First-principles data

formula & space group & system & theory & remark & result \\
\hline
C & Fd-3m & B on C's site next to O on C's site, in its lowest form at each charge & DD-r²SCAN & the spin is unsure & algebraically smallest eigenvalue of P$_{ij}$, the elastic dipole tensor, in the -1 charge state with E$_F$ at the valence-band edge (positive if the crystal expands) 1.4 eV; P$_2$ (principal elastic dipole components ordered P$_1$ ≤ P$_2$ ≤ P$_3$, positive = expansive), q = -1, E$_F$ = E$_{VBM}$ 23.6 eV; highest principal component of the elastic dipole tensor, P$_{max}$ (charge state -1, Fermi level at the valence band maximum, positive for expansion of the host) 24.3 eV \\
pristine surface of amorphous Al$_2$O$_3$ & - & Cl atom (bonded to Ti; Cl-Ti 2.23 Å) of intact adsorbed TiCl4, adsorbed at an areal density of 0.90/nm² & HSE06 ΔSCF on r²SCAN+rVV10 geometries & not checked against measurements; one small patch, and a learned potential made the glass; at best metastable, as a reacted form is lower & Cl 2p3/2 binding energy minus that of Cl bonded to Ti in gaseous TiCl$_4$ -1.84 eV \\
the reactant complex of the gas-phase abstraction SiH(N(CH3)2)3 + Br → Si(N(CH3)2)3 + HBr & - & doublet & ωB97X-D3(BJ) & - & S − ΣS(free reactants) at 298 K, 1 bar -120.3 J/(mol K); additional inter-reactant N–Br bond distance 2.54 Å; N-Br MBO (additional reactant–reactant bond) 0.41; overall charge on the first reactant's atoms by Hirshfeld (stockholder) partitioning 0.22 e; α minus β electron population on the first reactant's atoms 0.41 \\
non-crystalline In–Ga–Zn oxide with [In]:[Ga]:[Zn] = 5:1:6 & - & O atom (bonded to 1 In and 3 Zn; 3.49 Å from the defect) at interstitial H (charge -1; as a hydroxyl; nearest metals Ga at 2.4 Å, In at 2.5 Å, Ga at 2.5 Å, Zn at 2.6 Å and Zn at 2.6 Å) & LAK on r²SCAN geometries & such values missed their lab check; a learned potential made the glass; it may ionize in a larger cell; metals trap two of the electrons, and in HSE06 such forms are almost never as stable as charge +1; includes a lasting rearrangement of the glass & ¹⁷O C_Q -4.37 MHz \\
Zn diffusion along the coincidence interface of Cu(001) with TiN(001) & - & 13:9 coincidence cell, rotation angle 33.7°, TiN strained by 1.5% and 1.5% & r2SCAN & this method missed its lab check; an idealized interface & ΔE for moving the solute from its most stable bulk Cu site to the segregation site (negative = downhill) -0.13 eV \\
Al(CH$_3$)$_2$Cl + H$_2$O$_2$ → Al(CH$_3$)(OOH)Cl + CH$_4$ (gas-phase protonolysis) & - & - & ωB97X-D3(BJ) & - & bond length r(Al–C) (reactant 1, reacting bond) 1.94 Å; Mayer bond order of the first reactant's reacting aluminum–carbon bond 1.10; net charge on the Al atom in reactant 1 by Hirshfeld partitioning 0.58 e; separation between the H and O atoms of the second reactant's reacting bond 0.97 Å; Mayer's bond order for the reacting hydrogen-oxygen bond in the second-listed reactant 0.98 \\
an O vacancy near the interface of amorphous Al2O3 on ZnO(11-20) & - & 3.8 Å into the ZnO from interface 1, total charge 0, reaction: the O vacancy + H2 → 2 H on its cations & HSE06 + transition-state theory with a kT/h prefactor & one path at one site in one model; not checked against measurements & log10(k$_{forward}$ [s⁻¹]), ZPE included, at 125 °C 10.4; log10(k$_{forward}$ [s⁻¹]), ZPE included, at 400 °C 11.6; zero-point-corrected log10 of the reverse reaction rate in s⁻¹ at 125 °C -7.6; zero-point-corrected log10 of the reverse reaction rate in s⁻¹ at 400 °C 1.0 \\
adsorbed Mn cluster of size n = 2 on Ti(0001) & - & best structure from the search, no reaction with the substrate & RPBE & the same calculation in r2SCAN+rVV10 missed its lab check; the slab's magnetism may be an artefact; its magnetic state differs between methods & E$_b$/n relative to isolated adatoms (positive = attractive) 0.10 eV; detachment energy of one atom to an isolated adatom 0.19 eV; energy released per atom on forming the adsorbed cluster from free gas-phase atoms (positive if exothermic) 2.89 eV \\
elementary step Al(N(CH$_3$)$_2$)2(C5H5)* → Al(N(CH$_3$)$_2$)2* + C5H5* over IrAl(110) with mixed Al/Ir termination & - & - & rev-vdW-DF2 & this method missed its lab check; an adsorbate's ring lies on the surface, and has nearly left its metal; the barrier may be too low, as DFT didn't follow the whole path & transition-state energy relative to the adsorbed reactant 0.51 eV \\
gaseous MnCp(CO)2(CNMe) & - & name: dicarbonyl(cyclopentadienyl)(methyl isocyanide)manganese & ωB97M-V//ωB97X-D3(BJ) & not checked against measurements; the ion is at best metastable; a dipole-bound anion wouldn't show in this basis & EA_ad -0.23 eV \\
Si-N bond breaking by H2O at the SiF$_2$-NH site of the silicon nitride ring model SiF$_2$NH(SiH$_2$NH) in water & - & microsolvated by 3 additional waters, in pure water, associative channel & B3LYP-D4/C-PCM & this method missed its lab check; ωB97M-V's Si-N barriers are far below those from measured etch rates & free energy rise between the two structures that determine the ωB97M-V barrier (25 °C) 20.0 kJ/mol \\
aqueous cleavage of the Si-Cl bond of Si(SiH3)3-Cl (a cluster model of silicon after a halogen's etch) by HO2⁻ (keeping its O-O bond) & - & plus 3 explicit H2O, etchant conc. 1 M, proceeding associatively & r²SCAN-D4/SMD//B3LYP-D4 & this method missed its lab check; no saddle was found, so a constrained structure stands in for it & relative Gibbs energy of TS1 (Si-O formation, 25 °C, separated reactants taken as zero) 17.8 kJ/mol \\
CdTe (F-43m) with Sb on 1.56% of the Te sites (2.3×10²⁰ cm⁻³) & - & periodic array of neutral dopants, at the undoped r2SCAN+rVV10 lattice, site symmetry -43m & r2SCAN & not checked against measurements & average distance from Sb to its nearest neighbors 2.745 Å; shift of Sb away from its nominal lattice site 0.00 Å; ⟨d$_{NN}$⟩ of the replaced atom in the pure host 2.822 Å \\
SiF(OH)$_3$ + H$_2$O → Si(OH)$_4$ + HF (gas-phase protonolysis) & - & - & PBE0-D3(BJ)//ωB97X-D3(BJ) & the same calculation in ωB97M-V missed its lab check on activation energies & singlet TS enthalpy relative to isolated reactants (T = 298 K) 88.1 kJ/mol \\
otherwise clean (110)-oriented GaSb surface & - & reaction CH3* + H* → CH4(g) (recombinative desorption) at two top atoms that face each other across a trough (Ga-CH3 and Sb-H), 1.58 nm² surface cell & ωB97M-V//r²SCAN+rVV10 & r2SCAN+rVV10 missed its lab check on barriers & reaction barrier 1.42 eV; reverse activation energy from the adsorbed products 2.34 eV \\
an extra P atom in amorphous Ru46W28N26 & - & relaxed from the largest voids, mean over sites & RPBE on r²SCAN geometries & not checked against measurements; a learned potential made the glass; the glass settled further at some sites & solution energy with bulk phosphorus as the reference state -0.49 eV \\